First-principles data

With r2SCAN meta-GGA, we obtain for Na3Pd3In2 (P-62m) a small-sphere absorption in water over the 400–700 nm range of 24 μm²/μm³ and a small-sphere absorption in water over the 700–1350 nm range of 8.9 μm²/μm³.
Calculations on cementite (Fe3C) (Pnma) with r2SCAN meta-GGA yield an unscreened free-carrier plasma energy ħω_p of 3.45 eV, a lowest principal unscreened plasma frequency of 3.40 eV, a lowest volume plasmon energy Ep of 22.03 eV, a localised surface plasmon Q factor (−ε1/ε2) for 633 nm light of 0.13, a solar absorptance αs (opaque) of 39 % and a visible transmittance T_vis at a film thickness of 10 nm of 20 %.
Calculations on Hf3Ni2Zn9 (Immm) with r2SCAN meta-GGA yield a R at λ = 450 nm of 47 %, a R at λ = 550 nm of 49 %, a R at λ = 633 nm of 57 % and a R at λ = 650 nm of 57 %.
Calculations on SrCa3Cu4 (P3m1) with r2SCAN+rVV10 yield a shear modulus of 13.3 GPa, a Young's modulus of 34.7 GPa, a ν of 0.31, a density of 3.52 g/cm³, a bulk modulus of 28.6 GPa and a universal anisotropy index A^U of 0.76.
With r2SCAN meta-GGA, we obtain for Sr2CaAu4Zn3 (P-4m2) a Bader partial charge averaged over Sr sites of 1.44 e, a Bader partial charge averaged over Ca sites of 1.34 e, a Bader partial charge averaged over Au sites of -1.13 e and a Bader partial charge averaged over Zn sites of 0.10 e.
With r2SCAN meta-GGA, we obtain for LaRhGa2Si (Imm2) an imaginary part of the dielectric constant due to interband transitions at 3 eV of 12 and an imaginary part of the dielectric constant due to interband transitions at 5 eV of 11.
Calculations on BaMnS3 (Pnma) with r2SCAN meta-GGA yield a stiffness matrix element C44 of 26.0 GPa, a stiffness matrix element C55 of 19.9 GPa and a stiffness matrix element C66 of 6.3 GPa.
With r2SCAN+rVV10, we obtain for GaOF (Pmmn) an E_above_hull of 64 meV/atom, an atomization energy per atom of 4.69 eV per atom and a density of 5.46 g/cm³.
Calculations on La4IrAsSe2 (P2/m) with r2SCAN+rVV10 yield a real part of the dielectric constant at a wavelength of 633 nm of 11 and an imaginary part of the dielectric constant at a wavelength of 633 nm of 3.4.
With r2SCAN+U shifted to the HSE06 gap, we obtain for CaMn2(P2O7)2 (P1) a refractive index at 589 nm in a direction 49° from the a axis of 1.62, a refractive index n at 24° from [010] (λ = 589 nm) of 1.78 and a refractive index at 589 nm at 35° to the c axis of 1.81.
With r2SCAN meta-GGA, we obtain for CsKZnSn (P21/m) a hole effective mass along the b axis of 0.69 m_e, an effective mass of holes in a direction inclined at 5° to [10−1] of 0.78 m_e and an effective mass of holes in a direction inclined at 7° to [101] of 1.3 m_e.
Calculations on RbRuHCl6 (P-1) with r2SCAN+rVV10 yield an effective hole mass along a direction 13 degrees from the crystallographic b axis of 5.8 m_e, an effective mass of holes in a direction inclined at 18° to [11−1] of 13 m_e and an effective mass of holes in a direction inclined at 5° to [101] of 33 m_e.
Calculations on Ca6PtBi2 (P-62m) with r2SCAN+rVV10 yield an average QTAIM atomic volume of Ca of 16.7 Å^3, an average QTAIM atomic volume of Pt of 58.2 Å^3 and an average QTAIM atomic volume of Bi of 56.5 Å^3.
With r2SCAN meta-GGA, we obtain for the 99Ru nuclear gamma resonance (NGR) spectrum of Sc8Ru2Zn (Imm2) a Ru Mössbauer shift δ (w.r.t. Ru metal) of 0.17 mm/s, a quadrupole coupling eQV_zz at the Ru site of 0.74 mm/s, a principal EFG component Vzz at the Ru site of 9.51 ×10²¹ V/m² and a ruthenium electric field gradient (EFG) asymmetry parameter of 0.56.
Calculations on Rb3Dy3HfSe8 (R-3m) with HSE06 hybrid DFT (remark: 4f levels left out) yield a computed band gap Eg of 2.3 eV.
Calculations on C6H10N4 (P21/c) with r2SCAN+rVV10 shifted to the HSE06 gap yield an index of refraction along b at a wavelength of 589 nm of 1.65, a refractive index at 589 nm at 44° to the c axis of 1.71 and a refractive index at 589 nm in a direction 14° from the a axis of 1.95.